First-principles data

formula	case	theory	remark	result
amorphous InGaZnO<sub>4</sub> (a-InGaZnO<sub>4</sub>)	In atom (bonded to 5 O at 2.04 to 2.17 Å), defect-free, quenched sample 1	LAK on r2SCAN geometries	such values missed their lab check, which had only other elements; a learned potential made the glass	quadrupole coupling C_Q of ¹¹⁵In -159 MHz
calcium–iodine neutral-atom pair in isolation	lowest electronic state found, relative to the separate atoms	scalar-relativistic LDA	not checked against measurements	interaction energy (1.2 Å apart) 85.73 eV; interaction energy (1.3 Å apart) 59.13 eV; interaction energy (1.4 Å apart) 41.34 eV; interaction energy (1.5 Å apart) 28.61 eV; interaction energy (1.6 Å apart) 19.48 eV; interaction energy (1.8 Å apart) 7.879 eV
decomposition of chemisorbed or physisorbed CH<sub>3</sub>N to surface-bound CH<sub>2</sub>N and H on N/Ti-terminated TiN(100)	-	rev-vdW-DF2	not checked against measurements	reaction energy (each species adsorbed separately) 0.76 eV
the gas-phase reaction BH2I → BHI + H	-	ωB97M-V//PBE0-D3(BJ)	not checked against measurements	bond dissociation enthalpy at 298 K 439.0 kJ/mol; Gibbs energy of reaction at 298 K and 1 bar 403 kJ/mol; Gibbs energy of reaction at 500 K and 1 bar 378 kJ/mol; Gibbs energy of reaction at 700 K and 1 bar 352 kJ/mol
MoH<sub>2</sub>(ads) → MoH(ads) + H(ads) on hexagonal MoSi<sub>2</sub>(10-11) (Si termination)	-	rev-vdW-DF2	this method missed its lab check; the surface itself rearranges; an adsorbed atom has sunk below the surface; the barrier may be far too high, as the path may not begin at the reactant's lowest pose	activation barrier from the adsorbed reactant 0.40 eV
gaseous CF3	name: trifluoromethyl radical	ωB97M-V//ωB97X-D3(BJ)	not checked against measurements	vertical ionization energy 10.96 eV; vertical electron affinity 0.56 eV; anion vertical detachment energy 3.05 eV
(Zr_MoV_Te) pair in suspended monolayer 2H-MoTe<sub>2</sub>	-	r2SCAN+rVV10 with spin–orbit coupling	such values missed their lab check	transition level above valence band (-1/-2) 1.02 eV; transition level below conduction band (-1/-2) 0.02 eV; transition level relative to the vacuum level (-1/-2) -3.93 eV
a-InGaZnO (In:Ga:Zn = 1:3:6)	Ga atom (neighbours O at 1.83, 1.88 and 1.88 Å; H at 1.59 Å; nearest metal Zn at 3.05 Å; 1.59 Å from the defect) at an O vacancy holding one H (charge +1; as H on metal; the missing O was bonded to 2 Ga and 2 Zn; nearest metals Ga at 1.8 Å, Ga at 2.3 Å, Zn at 2.3 Å, Zn at 2.5 Å and Zn at 3.2 Å)	DFT-r2SCAN	not checked against measurements; a learned potential made the glass; without the cell's charged background, about 0.2 eV higher per unit of positive charge; with the core hole its sign may differ	initial-state Ga 1s binding-energy shift (relative to its element's mean in the defect-free film) 0.08 eV; initial-state Ga 1s binding-energy shift (relative to the same atom without the defect) -0.13 eV
gaseous AlHPh⁻	singlet, anion of: hydrido(phenyl)aluminium	ωB97X-D3(BJ)	-	zero-point energy 2.593 eV
c-Si	Au interstitial defect, net spin 1 μB at charge 0 and 0 μB at charge -1, in a metastable form at charge 0	HISS	one charge is never the lowest (negative U); from an extrapolated curve; such values missed their lab check	relaxation energy (charge -1, from the geometry of charge 0) 0.72 eV
beryllium–krypton neutral-atom pair in isolation	lowest electronic state found, relative to the separate atoms	scalar-relativistic r2SCAN	not checked against measurements	interaction energy (0.1 Å apart) 10007.9 eV; interaction energy (0.125 Å apart) 6931.1 eV; interaction energy (0.15 Å apart) 5010.4 eV; interaction energy (0.2 Å apart) 2873.9 eV; interaction energy (0.25 Å apart) 1825.3 eV; interaction energy (0.3 Å apart) 1253.6 eV
intermediate in the aqueous oxidation of the Si-Si bond of SiH2(SiH3)-SiH3 (a cluster model of silicon) by HO2⁻	3 further explicit waters, etchant at 1 mol/L, multistep oxidation; at this point: with the bond whole	B3LYP-D4/C-PCM	-	Si-Si distance (bond to the leaving group) 2.366 Å